At the DFT (PBE) level, a two-dimensional crystal of SnO (stannous oxide) (isotropic in-plane strain of +1%) shows an E_strained − E_unstrained of 1.196 meV per atom and an avg. in-plane σ_2D (tension > 0) of 0.705 N/m.
At the MACE-MPA-0 (machine-learned potential) level, Au4MnO4 [I-42m, no. 121] (uniaxial strain ε = +0.75% along [001]) shows an E_strained − E_unstrained of 0.111 meV per atom and a uniaxial stress (tension positive) of 0.291 GPa.
At the PET-OMat-S (machine-learned potential) level, NaLiTa2O4 [P-3m1] (+0.8% biaxial strain in the (0001) plane) shows an E_strained − E_unstrained of 2.081 meV per atom and a mean biaxial stress (tension positive) of 3.951 GPa.
According to MACE-MPA-0 (machine-learned potential), ordered Sn0.5Ge0.25Si0.25O2 [Cmm2, no. 35] (biaxially strained by +3% in the (010) plane) has an E_strained − E_unstrained of 28.77 meV per atom and a mean biaxial stress (tension positive) of 13.49 GPa.
According to SevenNet-0 (machine-learned potential), InN (indium(III) nitride) (uniaxial strain ε = +0.8% along [0001]) has an E_strained − E_unstrained of 0.487 meV per atom and a uniaxial stress (tension positive) of 1.221 GPa.
At the DFT (PBE) level, SrPbHf2O6 [Pmm2] (+3% biaxial strain in the (001) plane) (remark: doubtful) shows an E_strained − E_unstrained of 22.21 meV per atom.
According to PET-OMAD-S+D3(BJ) (machine-learned potential), Mg2AsCl [R3m, no. 160] (uniaxial strain ε = +0.75% along [0001]) (remark: doubtful: it relaxed to a cell whose proportions differ from the given one's by over 8%) has an E_strained − E_unstrained of 0.156 meV per atom and a uniaxial stress (tension positive) of 0.195 GPa.
At the PET-OMAD-S+D3(BJ) (machine-learned potential) level, ordered CdS0.5Te0.5 [P3m1, no. 156] (uniaxial strain ε = +1% along [11-20]) shows an E_strained − E_unstrained of 0.342 meV per atom and a uniaxial stress (tension positive) of 0.392 GPa.
At the MACE-MPA-0 (machine-learned potential) level, thortveitite-type cadmium diarsenate [C2/m, no. 12] ([001] axis strained by -3.6%, remaining dimensions unchanged) shows an E_strained − E_unstrained of 7.664 meV per atom and a uniaxial stress (tension positive) of -4.749 GPa.
According to PET-OMat-S (machine-learned potential), ordered Ga0.4Al0.6As [R3m, no. 160] (biaxially strained by -3% in the (10-10) plane) has an E_strained − E_unstrained of 18.95 meV per atom and a mean biaxial stress (tension positive) of -4.354 GPa.
According to PBE+D3, ordered Mg0.5Zn0.5O [P3m1, no. 156] (biaxially strained by +2% in the (10-10) plane) has an E_strained − E_unstrained of 4.812 meV per atom and a mean biaxial stress (tension positive) of 3.006 GPa.
According to DFT (PBEsol), a two-dimensional crystal of Sn2ZrPtS4Se4 (+0.75% in-plane uniaxial strain perpendicular to the shortest lattice vector) has an E_strained − E_unstrained of 0.470 meV per atom and a σ_2D (uniaxial, tensile positive) of 0.499 N/m.
At the rigid-ion Morse (force field) level, wurtzite ZnO [P63mc] (+1.8% shear strain between [0001] and [11-20]) shows an E_strained − E_unstrained of 0.508 meV per atom and a stress in shear of 0.787 GPa.
At the Tersoff (force field) level, α-quartz silicon dioxide [P3_221, no. 154] (biaxially strained by -1.5% in the (0001) plane) shows an E_strained − E_unstrained of 2.056 meV per atom and a mean biaxial stress (tension positive) of -1.618 GPa.
At the PET-MAD-S 1.6 (machine-learned potential) level, Tl4V2O7 [P-3m1] (+1% uniaxial strain along [1-100]) shows an E_strained − E_unstrained of 0.204 meV per atom and a uniaxial stress (tension positive) of 0.324 GPa.
According to AM05, ordered Ba0.5Sr0.5O [R-3m, no. 166] (biaxially strained by -3.6% in the (11-20) plane) has an E_strained − E_unstrained of 25.88 meV per atom and a mean biaxial stress (tension positive) of -6.289 GPa.
At the PET-OMat-S (machine-learned potential) level, KScSn2O6 [Pmm2] (-0.75% biaxial strain in the (010) plane) shows an E_strained − E_unstrained of 0.966 meV per atom and a mean biaxial stress (tension positive) of -1.494 GPa.
According to PBEsol0, Rb2MoO4 [C2/m] (+2.25% uniaxial strain along [100]) (remark: doubtful: it includes the strain energy of another functional's geometry) has an E_strained − E_unstrained of 1.306 meV per atom.
At the DFT (PBEsol) level, Li2BaTa2O7 [I4/mmm, no. 139] ([110] axis strained by +1.5%, remaining dimensions unchanged) shows an E_strained − E_unstrained of 2.388 meV per atom and a uniaxial stress (tension positive) of 4.672 GPa.
At the DFT (PBE) level, ZrNbCN [P4mm, no. 99] (uniaxial strain ε = +1.5% along [001]) (remark: doubtful) shows an E_strained − E_unstrained of 4.469 meV per atom.
At the PET-OMat-S (machine-learned potential) level, TaVMoC2 [R3m, no. 160] ([1-100] axis strained by +4.5%, remaining dimensions unchanged) shows an E_strained − E_unstrained of 29.23 meV per atom and a uniaxial stress (tension positive) of 17.10 GPa.
At the PET-MAD-S 1.6 (machine-learned potential) level, BC2N [P222_1, no. 17] (biaxially strained by -1.6% in the (010) plane) shows an E_strained − E_unstrained of 8.791 meV per atom and a mean biaxial stress (tension positive) of -15.46 GPa.
At the PET-OMat-S+D3(BJ) (machine-learned potential) level, BaLaBiCl8 [C2, no. 5] (uniaxial strain ε = -1% along [010]) shows an E_strained − E_unstrained of 0.546 meV per atom and a uniaxial stress (tension positive) of -0.681 GPa.
At the SevenNet-0 (machine-learned potential) level, α-calcium pentafluoroaluminate (sheared by +3% between the [001] and [010] axes) shows an E_strained − E_unstrained of 1.961 meV per atom and a stress in shear of 1.538 GPa.